C14H17NO2S3 (P-1) by r²SCAN+rVV10 => density of states effective mass for electrons 8.5 m_e, effective density of states for electrons at T = 300 K 6.2e+20 per cm³, gap to the next-higher conduction band 0.03 eV, hole effective mass 15 m_e, hole DOS effective mass 9.8 m_e, VB effective density of states at 300 K 7.7e+20 per cm³
NaBa4Ga2B8O18Br3 (P42nm) by r2SCAN meta-GGA => density of states effective mass for electrons 0.53 m_e, effective density of states for electrons at T = 300 K 9.7e+18 per cm³, gap to the next-higher conduction band 0.44 eV, hole effective mass 0.97 m_e, hole DOS effective mass 5.4 m_e, VB effective density of states at 300 K 3.1e+20 per cm³
VMo2S4 (C2/c) by r2SCAN meta-GGA => density of states effective mass for electrons 4.4 m_e, effective density of states for electrons at T = 300 K 2.3e+20 per cm³, spacing of the two lowest conduction bands in the spin channel of the CBM 0.00 eV, hole effective mass 1.6 m_e, hole DOS effective mass 2.0 m_e, VB effective density of states at 300 K 6.9e+19 per cm³
NiSeO2 (P1) by r²SCAN+U => density of states effective mass for electrons 8.0 m_e, effective density of states for electrons at T = 300 K 5.7e+20 per cm³, spacing of the two lowest conduction bands in the spin channel of the CBM 0.25 eV, hole effective mass 2.4 m_e, hole DOS effective mass 4.9 m_e, VB effective density of states at 300 K 2.8e+20 per cm³
Li5Ce5Si4N12 (P-4b2) by r2SCAN meta-GGA => density of states effective mass for electrons 3.2 m_e, effective density of states for electrons at T = 300 K 1.4e+20 per cm³, spacing of the two lowest conduction bands in the spin channel of the CBM 0.00 eV, energy separation to the opposite-spin conduction band minimum 0.24 eV, hole DOS effective mass 20 m_e, VB effective density of states at 300 K 2.3e+21 per cm³
Ba2OSe (Pmn2_1) by r²SCAN+rVV10 => density of states effective mass for electrons 0.55 m_e, effective density of states for electrons at T = 300 K 1e+19 per cm³, gap to the next-higher conduction band 0.62 eV, hole effective mass 0.98 m_e, hole DOS effective mass 2.2 m_e, VB effective density of states at 300 K 8e+19 per cm³
C5H6O3 (P2_12_12_1) by r²SCAN+rVV10 => density of states effective mass for electrons 8.8 m_e, effective density of states for electrons at T = 300 K 6.5e+20 per cm³, gap to the next-higher conduction band 0.00 eV, hole effective mass 16 m_e, hole DOS effective mass 14 m_e, VB effective density of states at 300 K 1.4e+21 per cm³
AuMnO3 (P2_1/m) by r²SCAN+U => density of states effective mass for electrons 3.2 m_e, effective density of states for electrons at T = 300 K 1.5e+20 per cm³, spacing of the two lowest conduction bands in the spin channel of the CBM 0.29 eV, hole effective mass 5.6 m_e, hole DOS effective mass 5.0 m_e, VB effective density of states at 300 K 2.8e+20 per cm³
LaF3 (Pnma) by r2SCAN meta-GGA => density of states effective mass for electrons 42 m_e, effective density of states for electrons at T = 300 K 6.8e+21 per cm³, gap to the next-higher conduction band 0.00 eV, hole effective mass 6.6 m_e, hole DOS effective mass 7.8 m_e, VB effective density of states at 300 K 5.5e+20 per cm³
Mg6SeS5 (C2/m) by r2SCAN meta-GGA => density of states effective mass for electrons 0.75 m_e, effective density of states for electrons at T = 300 K 1.6e+19 per cm³, gap to the next-higher conduction band 1.36 eV, hole effective mass 1.0 m_e, hole DOS effective mass 2.6 m_e, VB effective density of states at 300 K 1.1e+20 per cm³
Tl2InPaCl8 (P2/m) by r²SCAN+rVV10 => density of states effective mass for electrons 23 m_e, effective density of states for electrons at T = 300 K 2.7e+21 per cm³, gap to the next-higher conduction band 0.19 eV, hole effective mass 2.0 m_e, in-plane hole mass 3.4 m_e, hole DOS effective mass 2.5 m_e
VUSr2S6 (P-1) by r2SCAN meta-GGA => density of states effective mass for electrons 2.7 m_e, effective density of states for electrons at T = 300 K 1.1e+20 per cm³, spacing of the two lowest conduction bands in the spin channel of the CBM 0.57 eV, energy separation to the opposite-spin conduction band minimum 0.92 eV, hole effective mass 1.6 m_e, hole DOS effective mass 1.3 m_e